Computed values

We ran TASK on interstitial H near the interface of SiO2 on the polar faces of Al0.25Ga0.75N (1.5 Å into the amorphous SiO2 from interface 1, the metal face, (0001), of Al0.25Ga0.75N against SiO2, bonded to 1 N at charge +1, bonded to 1 Al at charge -1) (remark: one site in one model; its depth differs with its charge; the same calculation in HSE06 missed its lab check) and found that its +1/-1 trap level above the Al0.25Ga0.75N valence band edge is 1.87 eV.
We ran TASK on a Ga vacancy near the Si3N4 interface on both polar faces of Al0.25Ga0.75N (5.8 Å into the Al0.25Ga0.75N from interface 1, the metal face, (0001), of Al0.25Ga0.75N against Si3N4, at a site bonded to 4 N) (remark: one site in one model; one charge is only metastable; the defect moves or rebonds away from this site; the same calculation in HSE06 missed its lab check) and found that its +4/+3 trap level above the Al0.25Ga0.75N valence band edge is -0.09 eV.